Calculated properties

## low-density amorphous InGaZnO4 (5.24 g/cm³), Zn atom (bonded to 3 O; 3.97 Å from the defect) at an O vacancy holding two H (charge 0; as two H on metals; the missing O was bonded to 2 Ga and 1 Zn; nearest metals Zn at 1.7 Å, Ga at 2.0 Å, Ga at 2.7 Å, Zn at 2.8 Å and Zn at 3.5 Å)
LAK on r2SCAN geometries results
remark: such values missed their lab check; a learned potential made the glass; includes a lasting rearrangement of the glass
quadrupole coupling C_Q of ⁶⁷Zn: 54.9 MHz

## amorphous In-Ga-O with In:Ga = 1:1, O atom (bonded to 3 In and 1 Ga; 3.37 Å from the defect) at an O vacancy (charge 0; the missing O was bonded to 3 In; nearest metals In at 1.7 Å, In at 1.9 Å, In at 2.6 Å, Ga at 3.4 Å and Ga at 3.5 Å)
LAK on r2SCAN geometries results
remark: such values missed their lab check; a learned potential made the glass; the sign means little, as η is near 1
quadrupole coupling C_Q of ¹⁷O: -2.40 MHz

## amorphous 1:1:4 indium-gallium-zinc oxide, O atom (bonded to 1 Ga and 3 Zn; 3.01 Å from the defect) at an O vacancy holding one H (charge +1; as H on metal; the missing O was bonded to 4 Zn; nearest metals Zn at 2.1 Å, Zn at 2.3 Å, Zn at 2.4 Å, Zn at 2.6 Å and Zn at 3.3 Å)
HSE06 on r2SCAN geometries results
remark: such values missed their lab check; a learned potential made the glass; includes a lasting rearrangement of the glass
quadrupole coupling C_Q of ¹⁷O: -0.98 MHz

## Ru (space group Fm-3m), Zn on Ru's site at the coherent twin boundary on (111)
r2SCAN results
Bader charge of Zn (on the site nearest the fault plane): 0.31 e
distance from Zn to its nearest atom (on the site nearest the fault plane): 2.677 Å
Bader charge of Zn (far from the fault): 0.30 e
distance from Zn to its nearest atom (far from the fault): 2.719 Å
relaxation volume (far from the fault): 0.7 Å³

## germanium dangling bond with two Ge neighbors and one O neighbor, near the interface between Ge(001) and Al2O3, 0.3 Å into the Ge from interface 2, the lower (001) face of Ge against Al2O3, total charge 0, reaction: Ge• + H2 → Ge-H + H
HSE06 results
remark: one path at one site in one model; the released atom ends up bonded, not free; an end point may not be fully relaxed; the path dips below its start; not checked against measurements
reaction energy (final less initial state): 0.22 eV

## methylated amorphous SiO2 with 2.8 Si-CH3/nm² and 1.4 OH/nm² (model of SiOCH), NH3 adsorbed on a full inhibitor layer of acetic acid (bound by AcOH + OH* → C2H3O2* + H2O; 0.7 per nm²), in-plane cell area 1.45 nm², pressure of the gas 10 Pa
transition-state theory on ωB97M-V//r2SCAN+rVV10 results
remark: r2SCAN+rVV10 missed its lab check on layers' densities and losses; one patch of a glass that a learned potential made; the slab may have a lower form
log10 of the equilibrium fractional coverage by the intact molecule, ignoring reactions (250 °C): -10.4

## 4H-SiC (space group P63mc), interstitial Rh, in its lowest form at each charge
HSE06 results
remark: the spin is unsure; not checked against measurements
transition level above the valence band top at a hydrostatic volume change of -1.5% (+1/0): 1.359 eV
transition level above the valence band top at a hydrostatic volume change of +1.5% (+1/0): 1.219 eV
transition level above the valence band top at -2% biaxial strain in the (001) plane (+1/0): 1.350 eV
transition level above the valence band top at +2% biaxial strain in the (001) plane (+1/0): 1.041 eV
transition level above the valence band top at -1% strain under uniaxial stress along [100] in the most favourable orientation (+1/0): 1.206 eV
transition level above the valence band top at +1% strain under uniaxial stress along [100] in the most favourable orientation (+1/0): 1.201 eV

## Mo(100) slab with a single F-for-Mo substitution at 4.6 Å depth, off-site relaxation of F
RPBE on rescaled rev-vdW-DF2 geometries results
remark: the same calculation in rev-vdW-DF2 missed its lab check on pure metals
substitution energy (F taken from gaseous HF minus ½ H2, Mo returned to solid Mo): 4.42 eV